First-principles data

With rev-vdW-DF2, we obtain for monoclinic SnSc$_6$Si$_2$Te$_3$ (C2/m, No. 12) (remark: doubtful: it includes the strain energy of another functional's geometry) an alloy formation enthalpy from the R$\bar{3}$m parent compounds Sc$_2$SiTe and Sc$_2$SnTe of 6.615 meV atom⁻¹.
With rev-vdW-DF2, we obtain for monoclinic Sn$_2$Sc$_6$SiTe$_3$ (C2/m, No. 12) (remark: doubtful: it includes the strain energy of another functional's geometry) an alloy formation enthalpy from the R$\bar{3}$m parent compounds Sc$_2$SiTe and Sc$_2$SnTe of 6.801 meV atom⁻¹.